DFT results

r2SCAN run on Au₂TaAl (space group P4mm, No. 99) finished: calculated band gap with spin-orbit coupling = 0.00 eV
r2SCAN+rVV10 run on C₃₂H₃₆Cl₂N₄O₄Ru (space group P1̄, No. 2) finished: mean Bader charge (N) = -1.26 e, mean Bader charge (H) = 0.10 e, mean Bader charge (Ru) = 1.19 e, mean Bader charge (C) = 0.21 e, mean Bader charge (O) = -1.22 e, mean Bader charge (Cl) = -0.63 e